Q: What does HSE06 give for Si substituting for As (next to 1 Al and 3 Ga) in GaAl2As3 in P3m1 (1 in 12)?
A: The calculated largest energy gap near the Fermi level is 1.607 eV and the calculated ε(lowest unoccupied) − ε(highest occupied) is 0.000 eV.